First-principles data

SmPS4 in I41/acd was studied in r2SCAN (remark: 4f levels left out), where its gap slope with pressure equals 34.3 meV/GPa, its computed gap slope with log volume equals -1.44 eV, its computed least direct gap slope with log volume equals -1.56 eV and its hydrostatic bulk modulus equals 41.9 GPa.
BaB2Se6 in Cmce was studied in r2SCAN, where its electron effective mass equals 1.40 m_e.
Within r2SCAN, Nb2AlB6 in P6/mmm is found to have a quadrupole coupling size (Al) of 2.85 MHz, a highest NQR line (Al) of 0.856 MHz, a field gradient Vzz (B) of 0.42 ×10²¹ V/m², a field gradient's asymmetry (B) of 0.76, a quadrupole coupling size (B) of 0.415 MHz and a highest NQR line (B) of 0.227 MHz.
Within r2SCAN, VNi2P3 in Pmc2_1 is found to have a unscreened plasma energy of free electrons of 3.04 eV, a least unscreened plasma energy over polarisations of 2.58 eV, a lowest plasmon of 21.65 eV, a sunlight absorbed by an opaque piece of 47 %, a daylight through a 10 nm film of 25 % and a width of hyperbolic range of 0.00 eV.